When Pt5FeCr6 (Immm, no. 71) (same cell size and shape as Cr6FeCo5) is calculated with SCAN+rVV10 (remark: doubtful: a control may not isolate what it is meant to, or may not be quite as described), the density of states within about 0.4 eV of the Fermi level is 0.980 states/eV per atom, the spin polarisation near the Fermi level is 25.41 % and the largest spin moment on one atom is 1.307 μB. When PbHgAg2S2Te2 (C2, no. 5) is calculated with DFT (r2SCAN), the lattice constant a is 13.81 Å, the lattice constant b is 6.153 Å, the lattice constant c is 6.218 Å, the density is 6.589 g/cm³, the mean distance to the nearest neighbour is 2.606 Å and the β of the conventional cell is 115.9 °. We ran optPBE-vdW on Nb6CoRh (P-4m2) and found that its density of states within about 0.4 eV of the Fermi level is 1.008 states/eV per atom. When AlPSiS (P3m1) is calculated with HLE16, the theoretical band gap is 2.07 eV.